## gas-phase reaction SbH2(iPr) → SbH2 + iPr
PBE0-D3(BJ) results
Sb-C bond distance to the departing ligand in the reactant complex: 2.183 angstrom
total WMBO to the leaving ligand: 0.93
reciprocal of the compliance constant of the bond that breaks: 184 N/m
total Bader charge of the departing ligand in the reactant complex: -0.28 e
electronic bond dissociation energy without fragment relaxation: 250 kJ mol⁻¹

## gas-phase reaction SbCl3(CO) → SbCl3 + CO
PBE0-D3(BJ) results
remark: a ligand is only loosely held
Sb-C bond distance to the departing ligand in the reactant complex: 3.302 angstrom
total WMBO to the leaving ligand: 0.05
total Bader charge of the departing ligand in the reactant complex: 0.01 e
electronic bond dissociation energy without fragment relaxation: 13 kJ mol⁻¹